Ru3Rh (space group C2/m, No. 12), (001) surface plane; PET-MAD, on structures that it relaxed and DFT didn't (remark: on (001), next to Rh and Ru); H2O dissociation final-state energy EFS (adjacent fragments, ML potential energies and geometries): -0.41 eV
Hf2AlN MAX phase (space group P63/mmc), (0001) surface; PET-MAD, on structures that it relaxed and DFT didn't (remark: on the Al side of (0001), next to Al); H2O dissociation final-state energy EFS (adjacent fragments, ML potential energies and geometries): -1.42 eV
Mg3V2O8 (space group Cmce), (110) surface; PET-MAD, on structures that it relaxed and DFT didn't (remark: on (110), O next to Mg, H to O); H2O dissociation final-state energy EFS (adjacent fragments, ML potential energies and geometries): -1.55 eV
PtSi2 (space group Fm-3m), (111) surface; PET-MAD, on structures that it relaxed and DFT didn't (remark: on (111), O next to Si, H to Pt and Si); H2O dissociation final-state energy EFS (adjacent fragments, ML potential energies and geometries): -0.75 eV
Sc6Rh8Pb3 (space group P4/mmm, No. 123), (100) surface plane; PET-MAD, on structures that it relaxed and DFT didn't (remark: on the Sc7Rh8Pb2 side of (100), O next to Rh and Sc, H to Rh); H2O dissociation final-state energy EFS (adjacent fragments, ML potential energies and geometries): -2.82 eV